DFT results

Crystal, Symmetry, Method, Remark, Relative total energy (R3m phase taken as zero) [meV/atom]
3C-SiC, F-43m, r2SCAN, doubtful: it includes the strain energy of another functional's geometry, 0.15
ZnS, P63/mmc, LDA, -, 200.0